DFT results

| Formula | Space group | Case | Functional | Remark | Result |
|---|---|---|---|---|---|
| Zn3Cd3S2Se2Te2 | Pc | 2 + 2 superlattice | vdW-DF-cx | - | mean atomic volume 26.5 A^3/atom |
| CaH2 | Fm-3m | - | r²SCAN+D3(BJ) | - | polycrystalline longitudinal sound velocity 7.118 km/s; polycrystalline shear wave velocity 4.346 km/s; elastic Debye temperature θ<sub>D</sub> 607.8 K |
| magnesium chloride | - | 2D sheet, bilayer, parallel stacking, Cl over Cl | PBE+D3(BJ) | - | bilayer E<sub>bind</sub> per unit area 0.133 J/m² |
| Sb<sub>2</sub>Se<sub>2</sub>Te | - | 2D sheet, bilayer, parallel stacking, Se over Se | hybrid DFT (HSE06) | - | calculated min. direct gap 0.605 eV |
| MnPtPdNi | Pmmm | - | DFT (PBE) | - | magnetic moment 1.13 μ_B/atom |
| BaSrZrSnO<sub>6</sub> | Pmmm | 1/1 SL | DFT (PBE) | - | CBM effective mass 0.40 m_e |
| Cd<sub>3</sub>ZnTe<sub>2</sub>Se<sub>2</sub> | Pm | - | PET-OMAD-S+D3(BJ) (machine-learned potential) | - | modulus of rigidity (Hill average) 14.99 GPa; Young's modulus (Voigt–Reuss–Hill average) 41.03 GPa; highest Γ-point phonon frequency of the simulation cell 217.5 cm⁻¹ |
| NbW<sub>2</sub>CrAsP | P4mm | 1/1 SL | PET-OMat-S (machine-learned potential) | - | elastic stiffness coefficient c<sub>44</sub> 91.19 GPa; highest Γ-point phonon frequency of the simulation cell 318.6 cm⁻¹ |
| CsRbSn<sub>2</sub>Br<sub>6</sub> | P4/mmm | 1/1 SL | PET-OMAD-S (machine-learned potential) | - | formation energy from the elements -1.31 eV/atom |
| La4Sb2F4BrCl | Pmm2 | 1 + 1 superlattice | DFT (PBE) | - | mean atomic volume 22.9 A^3/atom |
| Fe2NiPtB4 | Pm, #6 | superlattice, 2/2 stacking | DFT (PBE) | doubtful: it includes the strain energy of another functional's geometry | formation energy from the elements -0.20 eV/atom |
| Ti<sub>2</sub>Ta<sub>2</sub>CN | Cmmm | 1/1 SL | DFT (PBE) | - | crystal density 10.06 g cm⁻³; mean nearest-neighbor separation 2.102 angstrom; lattice constant a 7.065 angstrom; b-axis length 7.247 angstrom; c lattice constant 3.118 angstrom; mean N–neighbor distance (6 nearest neighbors) 2.146 angstrom |